NaHTe (P21/m) by BEEF-vdW → lowest optical phonon at the zone centre (negative if imaginary) 48.75 cm⁻¹